Computed values

H_i in a-InGaSnZnO (In:Ga:Sn:Zn = 2:1:1:2) by DD-PBE0 (remark: a learned potential made the glass; not checked against measurements) -> standard deviation over samples of the transition level (+1/-1, between each charge's most stable site, counting only the hydride at -1) 0.19 eV
amorphous indium aluminum zinc oxide (In:Al:Zn = 3:1:2 in atomic ratio) with interstitial hydrogen by HSE06 (relaxed in HSE06) (remark: a learned potential made the glass; not checked against measurements; the RPA puts such levels lower in energy; some of its traps are shallow in r2SCAN, and may ionise in a larger cell) -> standard deviation over samples of the transition level (+1/-1, between each charge's most stable site) 0.09 eV